Computed values

baddeleyite-type hafnium(IV) oxide, fluorine-niobium pair (F_O–Nb_Hf), charge +1, spin 1/2, on the O site with 3 Hf at a mean 2.08 Å, about C1 symmetry, nucleus: Hf with 7 O at 2.03 to 2.28 Å, 3.35 Å from the atom with the most spin by r²SCAN on HSE06 geometries (remark: hardly checked against measurements for such a metal; the isotropic part lacks core polarization) -> isotropic ¹⁷⁷Hf hyperfine coupling a 11.4 MHz, axial ¹⁷⁷Hf hyperfine coupling b (A∥ = a + 2b) 0.47 MHz